Calculated properties

Q: What does GFN1-xTB (tight binding) give for SnCSi6 [Cm]?
A: The shear modulus (Hill average) is 38.63 GPa, the Young's modulus (Hill average) is 98.99 GPa, the highest zone-centre vibration of the computed cell is 622.3 cm⁻¹, the Poisson's ratio (Hill average) is 0.281, the Vickers hardness (empirical estimate) is 5.833 GPa and the longitudinal speed of sound in a polycrystal is 6.353 km/s.

Q: What does PET-OMat-S (machine-learned potential) give for Sc4PtIr3 [I4/mmm]?
A: The shear modulus (Hill average) is 55.57 GPa, the Young's modulus (Hill average) is 148.8 GPa, the elastic constant C11 is 230.9 GPa, the elastic constant C12 is 98.51 GPa, the elastic constant C13 is 131.2 GPa and the elastic constant C33 is 196.4 GPa.

Q: What does PET-MAD-S 1.6 (machine-learned potential) give for Be2Zn2SeTe3 [Cm]?
A: The shear modulus (Hill average) is 32.96 GPa, the Young's modulus (Hill average) is 82.13 GPa, the Poisson's ratio (Hill average) is 0.246, the longitudinal speed of sound in a polycrystal is 4.303 km/s, the transverse speed of sound in a polycrystal is 2.497 km/s and the elastic Debye temperature is 286.1 K.

Task: estimate the PET-OMAD-S (machine-learned potential) result for BaCu2O2 [I4_1/amd].
Answer: shear modulus (Hill average) 20.07 GPa, Young's modulus (Hill average) 55.25 GPa, elastic constant C11 107.2 GPa, elastic constant C12 41.61 GPa, elastic constant C13 56.74 GPa and elastic constant C33 168.5 GPa

Task: estimate the DFT (PBEsol) result for CaCdSn2O6 [Imm2].
Answer: shear modulus (Hill average) 71.80 GPa, Young's modulus (Hill average) 188.2 GPa, Poisson's ratio (Hill average) 0.310, longitudinal speed of sound in a polycrystal 6.337 km/s and transverse speed of sound in a polycrystal 3.323 km/s

Task: estimate the MACE-MPA-0 (machine-learned potential) result for AlAsO4 [I-4] (using the AlPO4 cell parameters).
Answer: shear modulus (Hill average) 17.16 GPa, Young's modulus (Hill average) 41.44 GPa, elastic constant C11 58.75 GPa, elastic constant C12 -9.95 GPa, elastic constant C13 18.84 GPa and elastic constant C33 42.56 GPa

Q: What does PET-OMat-S (machine-learned potential) give for Al5As2Bi3 [R3m]?
A: The shear modulus (Hill average) is 26.54 GPa, the Young's modulus (Hill average) is 66.95 GPa, the elastic constant C11 is 84.04 GPa, the elastic constant C12 is 28.96 GPa, the elastic constant C13 is 24.92 GPa and the elastic constant C33 is 95.08 GPa.

Q: What does PET-OMat-S (machine-learned potential) give for RbKS [F-43m]?
A: The shear modulus (Hill average) is 7.43 GPa, the Young's modulus (Hill average) is 19.43 GPa, the elastic constant C11 is 30.68 GPa, the elastic constant C12 is 9.99 GPa, the elastic constant C44 is 5.93 GPa and the Poisson's ratio (Hill average) is 0.308.

Task: estimate the DFT-LDA result for InGa2AlSb4 [P3m1].
Answer: shear modulus (Hill average) 28.26 GPa, Young's modulus (Hill average) 71.79 GPa, elastic constant C11 92.45 GPa, elastic constant C12 35.61 GPa, elastic constant C13 25.65 GPa and elastic constant C33 109.8 GPa

Task: estimate the MACE-MPA-0 (machine-learned potential) result for MgCuZnCdSe4 [I-4].
Answer: shear modulus (Hill average) 16.01 GPa, Young's modulus (Hill average) 42.97 GPa, highest zone-centre vibration of the computed cell 242.9 cm⁻¹, energy of mixing from MgCuZn2Se4 and MgCuCd2Se4 in the I-42m structure 0.085 meV/atom, Poisson's ratio (Hill average) 0.342 and longitudinal speed of sound in a polycrystal 3.776 km/s

Task: estimate the PET-OMAD-S (machine-learned potential) result for Cd4SSe2Te [C2/m].
Answer: shear modulus (Hill average) 28.43 GPa, Young's modulus (Hill average) 73.72 GPa, Poisson's ratio (Hill average) 0.296, longitudinal speed of sound in a polycrystal 3.759 km/s, transverse speed of sound in a polycrystal 2.022 km/s and elastic Debye temperature 236.7 K

Task: estimate the PET-OMat-S+D3(BJ) (machine-learned potential) result for CdGaAsSe [R3m].
Answer: shear modulus (Hill average) 24.82 GPa, Young's modulus (Hill average) 64.88 GPa, elastic constant C11 89.13 GPa, elastic constant C12 35.35 GPa, elastic constant C13 36.22 GPa and elastic constant C33 114.2 GPa